Computed values

amorphous InGaZnO4 quenched at 3 K/ps, O atom (bonded to 1 In, 2 Ga and 1 Zn; 3.70 Å from the defect) at an O vacancy (charge +2; the missing O was bonded to 3 In; nearest metals In at 1.9 Å, In at 2.3 Å, In at 2.3 Å, Ga at 3.0 Å and Ga at 3.5 Å)
functional: r²SCAN
remark: not checked against measurements; a learned potential made the glass; without the cell's charged background, about 0.2 eV higher per unit of positive charge; with the core hole its sign may differ
ΔEB(O 1s, initial state) with respect to the pristine-film O average: 0.82 eV
defect-induced initial-state shift in the O 1s binding energy of the same atom: 0.36 eV